Computed values

## α-quartz SiO₂(0001) with Si–O–Si bridges closing the surface and no hydroxyls, C atom (in C3H9Si; bonded to 3 H and Si; one of 3 alike) of the adsorbed product of the step SiMe3(NMe2) → SiMe3* + NMe2*, coverage 0.70 per nm²
HSE06 ΔSCF on r²SCAN+rVV10 geometries results
remark: its lab check passed, but had no case like this; the product may have lower forms
C 1s core ionization energy (relative to the vacuum level of the surface with no adsorbate, calibrated using one experimental peak): 289.58 eV